Simulation summary

Task: estimate the r²SCAN result for orthorhombic SrAuSn2(001) (Cmcm) (SrAuSn2 termination above SrAuSn2).
Answer: surface energy per unit area 0.6 J/m2

Q: What does r²SCAN give for the (001) surface of Li4NbO4 (I4/m) (ending in Li4NbO4 over Li4NbO4)?
A: The surface energy per unit area is 0.6 J/m2.